formula & system & functional & remark & reaction energy of the ligand's uptake [eV] \\
\hline
fluorinated (-111)-oriented slab of monoclinic ZrO2 with 18.0 × 10¹⁴ fluorine atoms per cm² & reaction Zr* + F* + SiH4(g) → ZrH* + SiH3F(g) at a top Zr atom (originally bonded to 6 F; already out on the surface, 6.4 Å from its lattice site), reconstructed surface, 1.33 nm² cell & r2SCAN+rVV10 & not checked against measurements; includes a rearrangement of the surface; the surface has many rebuilt forms, and lower ones may exist; the surface is metastable, as it has a lower form & 0.89 \\
bare β-Ga2O3(010) & reaction GaCl3* + en(g) → GaCl3(en)* (en = ethylenediamine) at a top Ga atom (originally bonded to 3 O), 1.37 nm² cell & rev-vdW-DF2//r2SCAN+rVV10 & not checked against measurements; a state may be metastable; the surface is metastable, as it has a lower form & -1.81 \\
β-ZrF4(100) & reaction Zr(OH)* + F* + H2O(g) → Zr(OH)2* + HF(g) at a top Zr atom (originally bonded to 6 F), 1.54 nm² cell & RPBE//r2SCAN+rVV10 & not checked against measurements & 0.40 \\
GaN(0001) with 0.75 ML F (relative to top-layer Ga) & reaction GaBr2* + F* + SiBr4(g) → GaBr3* + SiFBr3(g) at a top Ga atom (originally bonded to 3 N and 3 F), A = 1.40 nm² per surface cell & r2SCAN+rVV10 & not checked against measurements; a state may be metastable; the polar slab has an unscreened field & -1.04 \\
6-fold site of α-AlF3(01-12) & reaction Al(Me2amd)2* + F* + H(Me2amd)(g) → Al(Me2amd)3* + HF(g) (Me2amd = N,N'-dimethylacetamidinate) at a top Al atom (originally bonded to 6 F), A = 1.92 nm² per surface cell & HSE06-D3(BJ)//r2SCAN+rVV10 & not checked against measurements; a state may be metastable & 1.22 \\
amorphous form of HfOF2 & reaction HfBr3* + F* + HBr(g) → HfBr4* + HF(g) at a top Hf atom (originally bonded to 6 F), A = 1.39 nm² per surface cell & r2SCAN+rVV10 & not checked against measurements; a state may be metastable; one site of one small amorphous model & 0.67 \\
HfF4 surface with (-111) orientation & reaction Hf* + F* + Hhfac(g) → Hf(hfac)* + HF(g) at a top Hf atom (originally bonded to 6 F), A = 1.78 nm² per surface cell & rev-vdW-DF2//r2SCAN+rVV10 & not checked against measurements & -0.32 \\
ScF3(100) at its fivefold site & reaction ScI* + F* + HI(g) → ScI2* + HF(g) at a top Sc atom (originally bonded to 5 F), 1.62 nm² cell & ωB97M-V//r2SCAN+rVV10 & not checked against measurements; a state may be metastable; includes a rearrangement of the surface & 0.12 \\
CuCl surface with (110) orientation & reaction Cu* + NH3(g) → Cu(NH3)* at a top Cu atom (originally bonded to 3 Cl), A = 1.60 nm² per surface cell & r2SCAN+rVV10 & not checked against measurements; the whole slab distorted, so it may not be the real surface & -0.99 \\
amorphous form of ZrF4 & reaction Zr(acac)2* + F* + Sn(acac)2(g) → Zr(acac)3* + SnF(acac)(g) at a top Zr atom (originally bonded to 6 F), A = 1.39 nm² per surface cell & HSE06-D3(BJ)//r2SCAN+rVV10 & not checked against measurements; a state may be metastable; crowded by its periodic images; one site of one small amorphous model & 0.52 \\
clean α-Al2O3(0001) surface & reaction AlCl3* + pyridine(g) → AlCl3(py)* (py = pyridine) at a top Al atom (originally bonded to 3 O), A = 1.37 nm² per surface cell & RPBE//r2SCAN+rVV10 & not checked against measurements; a state may be metastable & 1.70 \\
chlorinated monoclinic HfO2(-111), with 9.2 Cl per nm² & reaction Hf(OiPr)* + Cl* + iPrOH(g) → Hf(OiPr)2* + HCl(g) at a top Hf atom (originally bonded to 4 O and 3 Cl), 1.31 nm² cell & RPBE//r2SCAN+rVV10 & not checked against measurements; a state may be metastable; includes the strain of a crowded layer; may include a rearrangement of the surface & 0.19 \\
CuCl2 surface with (001) orientation & reaction Cu* + Cl* + Htfac(g) → Cu(tfac)* + HCl(g) (tfac = trifluoroacetylacetonate) at a top Cu atom (originally bonded to 4 Cl), A = 1.67 nm² per surface cell & RPBE//r2SCAN+rVV10 & not checked against measurements; a lower magnetic state may exist; its electronic state is in doubt & 1.27 \\
SrF2 surface with (111) orientation & reaction Sr* + en(g) → Sr(en)* (en = ethylenediamine) at a top Sr atom (originally bonded to 7 F), A = 1.29 nm² per surface cell & ωB97M-V//r2SCAN+rVV10 & not checked against measurements & -0.89 \\
LaCl3(10-10) & reaction La* + en(g) → La(en)* (en = ethylenediamine) at a top La atom (originally bonded to 8 Cl), 1.96 nm² cell & r2SCAN+rVV10 & not checked against measurements & -1.93 \\
CrF3(01-12) at its fivefold site & reaction Cr(acac)2* + F* + Sn(acac)2(g) → Cr(acac)3* + SnF(acac)(g) at a top Cr atom (originally bonded to 5 F), 1.27 nm² cell & RPBE//r2SCAN+rVV10 & not checked against measurements; a state may be metastable; crowded by its periodic images; its electronic state is in doubt & 0.71 \\